Computed values

Cl$_{2}$NbSe$_{2}$, 2D form, +2% in-plane uniaxial strain perpendicular to the shortest lattice vector; hybrid DFT (HSE06); resulting in-plane strain in the transverse direction -0.895 %